Calculated properties

## 4H-SiC, native C interstitial (C_i), 4H polytype, charge +1, spin 1/2, about C1 symmetry, nucleus: C with 4 Si at 1.84 to 1.90 Å, 2.79 Å from the atom with the most spin
PBEsol on HSE06 geometries results
isotropic HFCC for ¹³C: 22.0 MHz
anisotropic ¹³C HFC A_aniso (A∥ = A_iso + 2A_aniso): 4.37 MHz
Voronoi atomic spin population ρ: 0.044 electrons